Calculated properties

kononovite (NaMgSO4F), neutral Mg_Na, 32 atoms per supercell, pure elements as reference by DFT-PBEsol -> defect formation enthalpy ΔH_f 2.8 eV
Hf5CN4(110) in I4/mmm, No. 139, 9.0 Å thick film by DFT-HSE06 -> theoretical VBM–CBM gap 0.0 eV
Ni3Ti-type TiPt3 by DFT (LDA) -> density of states within about 0.4 eV of the Fermi energy 0.539 states/eV per atom
Ba5V5O14 in P-3m1, No. 164, S_V (site 2 of 3), substituted fraction x = 1/5 by DFT-r2SCAN -> a 5.787 Å, lattice constant c 12.81 Å, doped-site bond distance d_avg, averaged over the 6 nearest neighbours 2.137 Å, relative change in volume per atom 6.969 %
Nb6Mo5Ge in C2/m, No. 12, neutral Ge_Mo (site 2 of 3), calculated in a cell of 24 atoms by mTASK -> density of states within about 0.4 eV of the Fermi energy 0.510 states/eV per atom
Cd2HgSSe2 in P3m1, No. 156, Te_Se (next to 1 Cd and 3 Hg), substituted fraction x = 1/8 by DFT-r2SCAN -> substitution energy E_sub 0.3 eV
CaPt2ZnSi in P4/nmm, No. 129 by DFT (LDA) -> density of states within about 0.4 eV of the Fermi energy 0.472 states/eV per atom
Pt2S3Se, Te_S (site 1 of 3) in a sheet, dopant: Te, 8.33% by HSEsol (remark: doubtful) -> electron affinity (EA) 4.2 eV
Ba2SrCl6(110) in Immm, No. 71, 8.2 Å thick film by DFT-HSE06 -> avg. NN distance r_NN 3.058 Å, geometric slab thickness excluding atomic radii 6.334 Å, smallest interatomic separation 2.979 Å
MgTi5Ni6 in C2/m, No. 12, Sc_Ti (site 2 of 3), substituted fraction x = 1/10 by BEEF-vdW -> density of states within about 0.4 eV of the Fermi energy 1.027 states/eV per atom
Co2TlSe2(101) in I4/mmm, No. 139, 3.6 Å thick film by BEEF-vdW -> density of states within about 0.2 eV of the Fermi energy 0.901 states/eV per atom
K2NaIrCl6 in I4/m, neutral H interstitial, 30-atom cell by DFT-r2SCAN -> maximum atomic displacement in the host lattice 0.908 Å
BaAl2S4 in I422, (100) surface, 3.8 Å film by r2SCAN+D4 -> electron affinity (EA) 2.6 eV
Cd5HgS3Se3 in Cm, No. 8, neutral S_i, 36 atoms per supercell, pure elements as reference by GAM (remark: doubtful: it includes the strain energy of another functional's geometry) -> defect formation enthalpy ΔH_f 1.8 eV
Hg2AlGa3Se4Te4 in C2, No. 5 by PET-OMAD-S (machine-learned potential) -> formation energy per atom -0.4 eV per atom
Cu2C3S3 in P-1, No. 2, Pb_S (site 1 of 3), substituted fraction x = 1/12 by WC -> density of states within about 0.4 eV of the Fermi energy 0.186 states/eV per atom